DFT results

Compound, Space group, Case, Functional, Remark, Result
SnCu2Tl2Te4, Fmm2, (1 1 0) surface, r2SCAN+rVV10, -, ionisation energy 5.10 eV
AlZnHf, Cmmm, -, r²SCAN, -, mean formation energy of a set of vacancies 2.00 eV
Tl2Ti3SnP6O24, R3, -, HSE06, -, net spin moment 0.00 μ_B/atom
Ti2Ni-type PdMg2, -, -, r²SCAN, -, enthalpy of formation -0.53 eV/atom
Rh2EuB2N, I4/mmm, -, r²SCAN, -, volume per atom 12.3 Å3/atom
Ir2Ti6CoSr7O24, P1, -, "HSE06, of the electrons alone, at long wavelengths", -, refractive index 2.380; birefringence 0.095
GaHf2Si, P21/m, -, r²SCAN, -, meta-GGA (r2SCAN) adsorption energy for *H -0.69 eV; meta-GGA (r2SCAN) adsorption energy for *N -1.64 eV; r2SCAN-calculated ΔΔE_ads(H − N) 0.95 eV
Cu2BaGe, Pmmn, -, r²SCAN, -, shear modulus 23 GPa; Young's modulus (Y) 61 GPa
GaSr, R-3m, -, r2SCAN+rVV10, -, theoretical density 3.86 g/cm3; atomisation energy per atom 2.96 eV/atom
Cu4Mg9Y11, Cmmm, -, r²SCAN, the magnetic order is undecided, net spin moment 0.00 μ_B/atom
Ru2B3, P63/mmc, Ta in dilute solid solution, r²SCAN, -, heat of solution of tantalum on the ruthenium sublattice -0.46 eV; ΔH_sol(Ta on Ru site) at saturation 1.51 eV; volume change per Ta atom substituting for Ru 4.4 Å^3; Ta–vacancy binding energy for Ta on the Ru site 0.00 eV
Mg2HgZnSe4, I-42m, -, HSE06, -, HSE06 hole complexity factor 1.2; minimum effective mass of holes over all directions at the HSE06 level 0.88 mₑ; HSE06 hole effective mass along the heaviest direction 1.04 mₑ; minimum vertical separation between the two highest valence bands near the VBM (HSE06) 0.03 eV; assured p-type complexity factor at the HSE06 level 1.2; assured DOS mass m_d* for holes from HSE06 1.06 mₑ